Simulation summary

| Formula | Space group | System | Method | Remark | Result |
|---|---|---|---|---|---|
| monoclinic HfO2(010) between Mo(110) electrodes with 5.6 more O per nm² | - | interstitial O (1.5 Å outside the electrode's outer plane; nearest its centre are O at 0.0 Å, Hf at 2.0 Å and Mo at 2.0 Å) in a stack | PBEsol on r²SCAN geometries | atoms' shifts narrowly missed their lab check; one small model of the interface | initial-state Hf 4f BE with the defect minus that without it, for one atom 3.4 Å from the defect center 0.01 eV; initial-state O 1s BE with the defect minus that without it, for one atom 3.5 Å from the defect center 0.01 eV; initial-state Mo 3d BE with the defect minus that without it, for one atom 3.6 Å from the defect center -0.01 eV; initial-state O 1s BE with the defect minus that without it, for one atom 3.6 Å from the defect center 0.05 eV |
| Mo3Al | Pm-3n | K migration by the vacancy mechanism, on Mo's site, paired with a vacancy of Mo | RPBE on r²SCAN geometries | not checked against measurements; activation energies built on it missed their lab check | Em along [010] 4.55 eV; upper bound on the migration barrier for three-dimensional diffusion 5.14 eV; highest transition-state energy among the impurity hops, referenced to the ground-state impurity–vacancy complex 4.55 eV |
| wurtzite GaN | P6₃mc | palladium atom occupying a gallium lattice site (Pd(Ga)), charge -1, spin 1, about Cs symmetry, nucleus: Pd with 4 N at 2.14 to 2.16 Å, part of the defect and with the most spin | DD-PBE0 on HSE06 geometries | - | spin density integrated over the atom's Voronoi cell 1.167 electrons |
| anatase TiO₂ | - | aluminum atom occupying a titanium lattice site (Al(Ti)), net spin 1 μB at charge 0 and 0 μB at charge -1 | r2SCAN | the same atoms are lower as another defect | generalised configuration coordinate offset ΔQ between the 0 and -1 charge states 1.88 amu^½ Å; ΔR_max between charge states 0 and -1 0.16 Å |
| bare Al(111) surface | - | band of the Al-N stretch of N bonded to Al, two C and Hf (mixed with the motion of the slab's own bonds; one mode per cell) at the reacting site after the step Hf(NMe2)4 → Hf(NMe2)3* + NMe2*, 1.1 nm² cell | rev-vdW-DF2 | such values missed their lab check in r2SCAN+rVV10; the product may have lower forms | band position (harmonic approximation) 309 1/cm |
| diamond cubic Si | Fd-3m | gold-gallium pair (Au(Si)–Ga(Si)), charge -1, spin 1/2, about Cs symmetry, nucleus: Si with 3 Si at 2.32 to 2.37 Å and 1 Au at 2.39 Å, with the most spin, mean of 2 alike | DD-PBE0 on HSE06 geometries | the isotropic part lacks core polarization | isotropic HFCC of ²⁹Si -90.8 MHz; axial spin-dipolar term b of the ²⁹Si A-tensor (A∥ = a_iso + 2b) -20.8 MHz |
| pristine Pt(111) | - | W atom (in C4O4W; bonded to 4 C, and to 4 Pt of the surface) of the adsorbed product of the step W(CO)5* → W(CO)4* + CO* (earlier: W(CO)6 dissociates at its bond to CO), coverage 0.94 per nm² | RPBE ΔSCF on r²SCAN+rVV10 geometries | its lab check passed, but had no case like this; the program warned about the relaxation's electronic state; its calibration, in a metal, may not carry over; the product may have lower forms; less sure for a transition metal in a compound | W 4f7/2 binding energy (referenced to the Fermi level, calibrated to one measured line) 31.05 eV |
| crystalline InGaZnO₄ (R3m) containing 4.9×10²⁰ cm⁻³ of substitutional H on 1% of the O positions | - | crystal with Ga and Zn in separate layers, periodic array of neutral dopants, site beside 1 Ga and 3 Zn, at the undoped r2SCAN lattice, no spin-orbit coupling | LAK on r²SCAN geometries | not checked against measurements | Fermi energy measured from the bottom of the conduction band 0.702 eV |
| cubic Zn₄SeS₃ | P-43m | tungsten atom occupying a zinc lattice site (W(Zn)), an ordered alloy | HSE06 | spin-orbit coupling matters here, and is left out; less sure for a partly filled d or f shell; the host's gap may be too narrow | double donor level (2+/+) above Ev 1.43 eV; double donor level (2+/+) below Ec 1.60 eV; donor level (+/0) above Ev 2.06 eV; donor ionization energy (+/0) 0.97 eV |
| free-standing 1H-MoTe₂ monolayer with one top-face Te monovacancy and a single Ne atom on the sheet | - | - | r²SCAN+rVV10 | r2SCAN+rVV10 missed its lab check on the few such cases measured | upper-side physisorption energy E_ads, negative for binding -0.088 eV |
| bond scission of adsorbed CH₃C(N)NCH₂O that gives CH₃C(N)NCH₂* and O* on copper (111) | - | - | harmonic transition-state theory on rev-vdW-DF2 | this method missed its lab check on barriers | log₁₀ of the forward rate constant kf (s⁻¹) at 200 °C 6.4; log₁₀ of the forward rate constant kf (s⁻¹) at 300 °C 7.5; log₁₀ of the forward rate constant kf (s⁻¹) at 400 °C 8.4; log10(k_rev/s⁻¹) at 300 °C, per site at unit coverages 11.3 |
| the reactant complex of the gas-phase protolysis Nb(NH2)3Cl2 + NH3 → Nb(NH2)4Cl + HCl | - | singlet | PBE0-D3(BJ)//ωB97X-D3(BJ) | not checked against measurements | ΔH(298 K) relative to separated reactants -80.2 kJ/mol |
| pristine Ru(0001) | - | ordered monolayer of the carboxylic acid C7H5F9O2 (R-COOH → RCOO* + ½ H2, R = 1H,1H,2H,2H-perfluorohexyl) | optB88-vdW on rev-vdW-DF2 geometries | this kind of calculation missed its lab check | most stable coverage by energy per molecule (among 2.27, 2.65 and 3.17) 3.17 molecules/nm² |
| cubic ScAl | Pm-3m | molybdenum atom occupying a scandium lattice site (Mo(Sc)) | optB86b-vdW on r²SCAN geometries | - | atomic magnetic moment of molybdenum 0 μ_B |
| hydroxylated m-HfO₂(001) slab carrying 7.6 bridging OH groups per square nanometre | - | reaction O-H* + BCl3 → O-BCl2* + HCl (first ligand exchange), 1.06 nm² cell | r²SCAN+rVV10 | - | outward dipole of the supercell after the reaction and removal of any gaseous by-product, minus that of the pre-reaction surface -0.43 e Å |
| one H atom on free-standing graphene with one divacancy (V2) | - | - | RPBE-D3(0) on r²SCAN+rVV10 geometries | r2SCAN+rVV10 missed the one such barrier measured; a trap on the path costs more to leave; only between two bound sites, not for getting free; leaving the opening costs more; partly strain, at r2SCAN+rVV10's lattice constant | energy barrier from its landing spot through the sheet to the opposite side 0.21 eV |
| reaction Rh(C2H4)2(Cp)* → Rh(cyclo[CCHCHCHCH])(C2H4)2* + H* on Rh(111) | - | - | harmonic transition-state theory on RPBE//rev-vdW-DF2 | an adsorbate's ring lies on the surface, and has nearly left its metal | log10(k_rev/s⁻¹) at 300 °C, per site at unit coverages 0.3 |
| tetragonal HfSiO₄ | I4₁/amd | beryllium atom occupying a silicon lattice site (Be(Si)) | r²SCAN with HSE06 band edges + a polaron self-interaction correction | - | zero-phonon line energy E_ZPL for capture of an electron by the defect with charge -1 5.23 eV; reorganization energy for electron capture by the q = -1 defect 1.36 eV; average phonon energy for electron capture in charge state -1 63 meV; HR factor S, lower limit (e⁻ capture, charge state -1) 21.7; classical barrier for electron capture by multiphonon emission at a center of charge -1 2.75 eV; emission FWHM at room temperature for electron capture in charge state -1 0.75 eV |
| hydroxylated alpha-phase Al₂O₃ (0001) with 15.3 × 10¹⁴ bridging OH groups per cm² | - | O atom (in a molecule with no bond to the surface; bonded to C; accepting 2 H bonds from O) of intact adsorbed 2,2,6,6-tetramethyl-3,5-heptanedione (enol), coverage 0.73 per nm² | PBEsol ΔSCF on r²SCAN+rVV10 geometries | its lab check passed, but had no case like this | O 1s binding energy (referenced to the vacuum level of the adsorbate-free surface, calibrated to one measured line) 536.55 eV; binding energy offset of the oxygen 1s photoemission peak from the substrate's own peak 2.21 eV |
| hydroxylated (0001) surface of hexagonal La₂O₃ with 10.0 OH groups per nm² | - | surface O atom (bonded to 3 La, and to Si of the adsorbate; 0.2 Å below the adsorbate-free surface's top heavy atom) beside the adsorbed product of the step O-H* + Si2Cl6 → O-Si(SiCl3)Cl2* + HCl (SiCl3 = trichlorosilyl), coverage 0.83 per nm² | r²SCAN on r²SCAN+rVV10 geometries | one of several forms of this termination; the surface is metastable, as it has a lower form; the product may have lower forms | atoms-in-molecules (AIM) charge on O in the ground state -1.54 e |
| clean NiSi(010) surface (indexed in Pnma with b as the shortest axis) | - | surface Ni atom (bonded to H and 3 Si, and to Si of the adsorbate; 0.2 Å above the adsorbate-free surface's top heavy atom) beside intact adsorbed SiH2, coverage 0.89 per nm² | r²SCAN ΔSCF on r²SCAN+rVV10 geometries | its lab check passed, but had no case like this; the thin slab distorts; the surface is metastable, as it has a lower form; at best metastable, as a reacted form is lower; a bond of the surface opens | binding energy offset of the nickel 2p3/2 photoemission peak from the substrate's own peak -0.90 eV; initial-state component of the Ni 2p3/2 binding energy shift with respect to the substrate line -0.92 eV; relaxation contribution to the Ni 2p3/2 chemical shift with respect to the substrate peak 0.02 eV |
| pristine Ir(111) | - | ordered monolayer of the phosphonic acid C11H25O3P (R-PO(OH)2 → RPO3H* + ½ H2, R = undecyl), 4.49 molecules per nm², 2 per cell | rev-vdW-DF2 | this kind of calculation missed its lab check; such tilts were far too large | mean θ_tilt (tail axis to surface normal) 36.5 deg |
| hexagonal Ti₂AlC | P6₃/mmc | helium at an interstitial site (Heᵢ), most stable site, He next to 2 Ti and 3 Al | r2SCAN | - | lowest of the three local vibrational mode energies of He (host atoms fixed) 42 meV; second-lowest of the three local vibrational mode energies of He (host atoms fixed) 49 meV; highest He vibrational frequency ħω in the rigid-lattice approximation 49 meV |
| HF-induced splitting of WO₂(OH)-OWO₂OH (WO₃ model cluster) at its W–O bond under aqueous conditions | - | 3 further explicit waters, etchant at 1 mol/L, a path on which the metal first binds the new group | ωB97M-V/SMD//B3LYP-D4 | this method missed its lab check; includes the metal's uptake of water; the metal may hold too few waters; forms with a further bridge, which can be much lower, were left out | electronic energy of INT1 (scissile bond intact, new group other than water bound to the metal) relative to the isolated reactants -144.1 kJ/mol; ΔE_elec of the H-transfer transition state TS2 vs. separated reactants -69.9 kJ/mol; electronic energy ΔE of intermediate 2 measured from the isolated reactants, with the bond retained and a new non-aqua ligand on the metal -122.7 kJ/mol; electronic energy ΔE of the third TS (rupture of the W–O bond) measured from the isolated reactants -93.7 kJ/mol |